Simulation summary

## BiAsO₄ (I4₁/a)
HSE results
calculated smallest valence-to-conduction band separation at the same k-point: 4.58 eV

## Y2O2(CN2) (P-3m1)
HSE results
calculated smallest valence-to-conduction band separation at the same k-point: 5.22 eV

## NaZrO(PO4) (C2/c)
HSE results
calculated smallest valence-to-conduction band separation at the same k-point: 5.90 eV

## CsAuF6 (R-3)
HSE results
calculated smallest valence-to-conduction band separation at the same k-point: 4.58 eV

## PaOS (P4/nmm)
r²SCAN results
calculated smallest valence-to-conduction band separation at the same k-point: 0.33 eV

## RbK3Nb3SbO12 (R-3m)
PBE0 results
calculated smallest valence-to-conduction band separation at the same k-point: 5.76 eV
bandgap calculated with spin–orbit coupling (SOC): 5.61 eV
ρ: 4.48 g cm⁻³

## BiLiS₂ (I4₁/amd)
r²SCAN results
calculated smallest valence-to-conduction band separation at the same k-point: 1.04 eV

## Nd₃SrON₃ (P4/mmm)
HSE results
remark: 4f levels left out
calculated smallest valence-to-conduction band separation at the same k-point: 0.77 eV